gaseous NiF3⁻, triplet, anion of: nickel trifluoride by ωB97X-D3(BJ) -> Ni-F distance (center to ligand) 1.832 Å, smallest F-Ni-F angle 118 degrees, largest F-Ni-F angle 119 degrees